At the PBEsol+U level, V substituting for Ni in BaNiO3 (space group P63mc) (1 in 6) shows a M_tot per cell of 1.001 Bohr magnetons and a largest atomic spin magnetic moment of 1.202 Bohr magnetons. According to r²SCAN, a neutral Co vacancy in BaCoS2O8 (space group R-3) (48-atom cell) has a M_tot per cell of 11 Bohr magnetons and a largest atomic spin magnetic moment of 2.974 Bohr magnetons.